{"formula": "clean copper (111) surface", "case": "ordered monolayer of the thiol C12H10S (R-SH → RS* + ½ H2, R = biphenyl-4-yl), packing density 4.55 molecules/nm², 2 per supercell", "xc": "r²SCAN+rVV10 on rev-vdW-DF2 geometries", "remark": "not checked against measurements", "work function of the bare surface [eV]": 4.95}